Simulation summary

MnAu5 [Pmmn], NM calculation by r2SCAN-L => R(589 nm) 69.53 %, n(589 nm) 2.868, 589 nm extinction coefficient 4.764, n(193 nm) 1.365, 193 nm extinction coefficient 1.601
GePoTe [P2_1/m] by rev-vdW-DF2 => R(589 nm) 60.26 %, n(589 nm) 2.401, 589 nm extinction coefficient 3.549, n(193 nm) 1.176, 193 nm extinction coefficient 1.715
Nb2MoWSe8 [Pm], +2% equibiaxial strain in (001) by r2SCAN+D3(BJ) (remark: doubtful: the cells may differ in a second way, such as a distortion that only some of them made, so their differences needn't come from the stated change) => R(589 nm) 35.74 %, n(589 nm) 3.840, 589 nm extinction coefficient 0.690, n(193 nm) 1.738, 193 nm extinction coefficient 2.258
InNbS3 [P2_1/m], lattice parameters set to AuNbS3 values by r2SCAN+D3(BJ) => R(589 nm) 33.05 %, n(589 nm) 2.803, 589 nm extinction coefficient 1.511, n(193 nm) 1.556, 193 nm extinction coefficient 2.075